Calculated properties

HSE predicts that Sc₂Fe₃Al(101̄0) surface (P6₃/mmc, No. 194) (thickness t = 12.9 Å) (remark: doubtful: it includes the strain energy of another functional's geometry) has a surface energy of 1.60 J/m2.
GGA-PBEsol gives HfZr₂(101̄0) surface (P6/mmm, No. 191) (thickness t = 12.9 Å) a surface energy of 2.14 J/m2.